DFT results

* Ag3Au8In in P2/m: DFT (r2SCAN) abs. cross section per particle volume (small sphere in water, 400–700 nm) 30 μm²/μm³, abs. cross section per particle volume (small sphere in water, 700–1350 nm) 1.3 μm²/μm³
* Sr2Pd2Sb in C2/c: r2SCAN+rVV10 abs. cross section per particle volume (small sphere in water, 400–700 nm) 21 μm²/μm³, abs. cross section per particle volume (small sphere in water, 700–1350 nm) 6.3 μm²/μm³
* LaMg5Pt2 in Immm: DFT (r2SCAN) abs. cross section per particle volume (small sphere in water, 400–700 nm) 26 μm²/μm³, abs. cross section per particle volume (small sphere in water, 700–1350 nm) 3.9 μm²/μm³
* Cu6As in R-3m: DFT (r2SCAN) abs. cross section per particle volume (small sphere in water, 400–700 nm) 17 μm²/μm³, abs. cross section per particle volume (small sphere in water, 700–1350 nm) 5.5 μm²/μm³
* Mg14HfZn in P-6m2: DFT (r2SCAN) abs. cross section per particle volume (small sphere in water, 400–700 nm) 9.7 μm²/μm³, abs. cross section per particle volume (small sphere in water, 700–1350 nm) 2.1 μm²/μm³
* Ca2Rh2Zn3 in C2/m: DFT (r2SCAN) abs. cross section per particle volume (small sphere in water, 400–700 nm) 23 μm²/μm³, abs. cross section per particle volume (small sphere in water, 700–1350 nm) 7.0 μm²/μm³
* ScCuZn3 in P21/m: DFT (r2SCAN) abs. cross section per particle volume (small sphere in water, 400–700 nm) 16 μm²/μm³, abs. cross section per particle volume (small sphere in water, 700–1350 nm) 4.6 μm²/μm³
* Au5Zn6 in Immm: DFT (r2SCAN) abs. cross section per particle volume (small sphere in water, 400–700 nm) 18 μm²/μm³, abs. cross section per particle volume (small sphere in water, 700–1350 nm) 1.9 μm²/μm³
* NbV2Rh in Ama2: DFT (r2SCAN) abs. cross section per particle volume (small sphere in water, 400–700 nm) 11 μm²/μm³, abs. cross section per particle volume (small sphere in water, 700–1350 nm) 2.5 μm²/μm³
* MgHfZr in P4/nmm: DFT (r2SCAN) abs. cross section per particle volume (small sphere in water, 400–700 nm) 15 μm²/μm³, abs. cross section per particle volume (small sphere in water, 700–1350 nm) 4.1 μm²/μm³
* CaRh2PdB in P4/mmm: DFT (r2SCAN) abs. cross section per particle volume (small sphere in water, 400–700 nm) 14 μm²/μm³, abs. cross section per particle volume (small sphere in water, 700–1350 nm) 4.2 μm²/μm³
* Ti2BiS in R3m: DFT (r2SCAN) abs. cross section per particle volume (small sphere in water, 400–700 nm) 14 μm²/μm³, abs. cross section per particle volume (small sphere in water, 700–1350 nm) 4.3 μm²/μm³
* Sc2Cu2Zn15 in R-3m: DFT (r2SCAN) abs. cross section per particle volume (small sphere in water, 400–700 nm) 12 μm²/μm³, abs. cross section per particle volume (small sphere in water, 700–1350 nm) 5.2 μm²/μm³
* HgSbAs in R3m: r2SCAN+rVV10 abs. cross section per particle volume (small sphere in water, 400–700 nm) 7.3 μm²/μm³, abs. cross section per particle volume (small sphere in water, 700–1350 nm) 1.9 μm²/μm³
* Ba2AuAt in R-3m: r2SCAN+rVV10 abs. cross section per particle volume (small sphere in water, 400–700 nm) 23 μm²/μm³, abs. cross section per particle volume (small sphere in water, 700–1350 nm) 20 μm²/μm³
* Zr2FeCu in P4/mmm: DFT (r2SCAN) abs. cross section per particle volume (small sphere in water, 400–700 nm) 15 μm²/μm³, abs. cross section per particle volume (small sphere in water, 700–1350 nm) 6.2 μm²/μm³
* Sr2NiGa7 in P-4m2: DFT (r2SCAN) abs. cross section per particle volume (small sphere in water, 400–700 nm) 14 μm²/μm³, abs. cross section per particle volume (small sphere in water, 700–1350 nm) 6.0 μm²/μm³
* Li2B24C in P-4n2: DFT (r2SCAN) abs. cross section per particle volume (small sphere in water, 400–700 nm) 9.8 μm²/μm³, abs. cross section per particle volume (small sphere in water, 700–1350 nm) 14 μm²/μm³
* NiRh2Zn3 in P-3m1: DFT (r2SCAN) abs. cross section per particle volume (small sphere in water, 400–700 nm) 19 μm²/μm³, abs. cross section per particle volume (small sphere in water, 700–1350 nm) 6.4 μm²/μm³
* MgTlP in R-3m: r2SCAN+rVV10 abs. cross section per particle volume (small sphere in water, 400–700 nm) 3.7 μm²/μm³, abs. cross section per particle volume (small sphere in water, 700–1350 nm) 0.31 μm²/μm³
* La4MgIn12 in Im-3m: DFT (r2SCAN) abs. cross section per particle volume (small sphere in water, 400–700 nm) 17 μm²/μm³, abs. cross section per particle volume (small sphere in water, 700–1350 nm) 3.2 μm²/μm³
* Sr2IrZn2 in C2/m: DFT (r2SCAN) abs. cross section per particle volume (small sphere in water, 400–700 nm) 21 μm²/μm³, abs. cross section per particle volume (small sphere in water, 700–1350 nm) 9.1 μm²/μm³
* TaVMn2 in P4/mmm: DFT (r2SCAN) abs. cross section per particle volume (small sphere in water, 400–700 nm) 6.9 μm²/μm³, abs. cross section per particle volume (small sphere in water, 700–1350 nm) 2.0 μm²/μm³
* Ir2Al9 in P21/c: DFT (r2SCAN) abs. cross section per particle volume (small sphere in water, 400–700 nm) 9.7 μm²/μm³, abs. cross section per particle volume (small sphere in water, 700–1350 nm) 3.7 μm²/μm³
* Tb3WB7 in Cmcm: DFT (r2SCAN) abs. cross section per particle volume (small sphere in water, 400–700 nm) 13 μm²/μm³, abs. cross section per particle volume (small sphere in water, 700–1350 nm) 6.3 μm²/μm³
* Hf2RhPd5 in Pbam: DFT (r2SCAN) abs. cross section per particle volume (small sphere in water, 400–700 nm) 6.5 μm²/μm³, abs. cross section per particle volume (small sphere in water, 700–1350 nm) 2.0 μm²/μm³
* V3Fe4Al in Pmmm: DFT (r2SCAN) abs. cross section per particle volume (small sphere in water, 400–700 nm) 11 μm²/μm³, abs. cross section per particle volume (small sphere in water, 700–1350 nm) 5.2 μm²/μm³
* Ru2SiB2 in I4/mmm: DFT (r2SCAN) abs. cross section per particle volume (small sphere in water, 400–700 nm) 7.7 μm²/μm³, abs. cross section per particle volume (small sphere in water, 700–1350 nm) 3.7 μm²/μm³
* Sc6Rh5Pd in Immm: DFT (r2SCAN) abs. cross section per particle volume (small sphere in water, 400–700 nm) 23 μm²/μm³, abs. cross section per particle volume (small sphere in water, 700–1350 nm) 6.5 μm²/μm³
* Fe2Co4GaSi in R-3m: DFT (r2SCAN) abs. cross section per particle volume (small sphere in water, 400–700 nm) 13 μm²/μm³, abs. cross section per particle volume (small sphere in water, 700–1350 nm) 7.4 μm²/μm³
* TiIr2Be in Fm-3m: DFT (r2SCAN) abs. cross section per particle volume (small sphere in water, 400–700 nm) 8.7 μm²/μm³, abs. cross section per particle volume (small sphere in water, 700–1350 nm) 1.7 μm²/μm³
* Sr5Ag2N in Fmmm: r2SCAN+rVV10 abs. cross section per particle volume (small sphere in water, 400–700 nm) 36 μm²/μm³, abs. cross section per particle volume (small sphere in water, 700–1350 nm) 14 μm²/μm³